DFT results

| Compound | Symmetry | Case | Theory | Calculated VBM–CBM gap [eV] |
|---|---|---|---|---|
| Nb₃W₃C₅ | Cm | biaxially strained by +1.6% in the (001) plane | r2SCAN+rVV10 | 0.0 |